DFT results

Rb₂ZnSnS₄(100) surface in I4̄; DFT (r2SCAN); surface formation energy: 0.31 J m⁻²
Laves phase Ti₂Ni₃Si(101̄2) surface; DFT (r2SCAN); surface formation energy: 2.30 J m⁻²
LaFe2AsN in Cmcm, (111) surface; DFT (r2SCAN); surface formation energy: 1.24 J m⁻²
Cr3Si4 in I4/mmm, (001) surface, no spin; DFT (r2SCAN); surface formation energy: 2.52 J m⁻²